Calculated properties

Si6Ge3CSn2 (Cm, monoclinic); PET-OMat-S (machine-learned potential); ΔH_f 0.3 eV/atom
MgSn3O4 (magnesium tin oxide) (Amm2, orthorhombic), atomically thin sheet, 2-layer; RPBE+D3 (remark: doubtful); E_vac − E_CBM 3.4 eV